Mo at the coincidence interface of W(001) with TiN(001), most stable site, one solute atom per 0.80 nm², matched at 8:9 surface cells, rotated by 45°, TiN strained by -0.2% and -0.2% by r²SCAN (remark: an idealized interface, with no sites tried inside the TiN) -> nearest N neighbor distance of the Mo solute 2.20 Å, nearest W neighbor distance of the Mo solute 2.53 Å, nearest Ti neighbor distance of the Mo solute 2.55 Å, Mo solute charge from Bader analysis 0.13 e, Hirshfeld magnetic moment of the molybdenum solute 0.00 μB, V_Voronoi of the Mo solute 16.3 Å³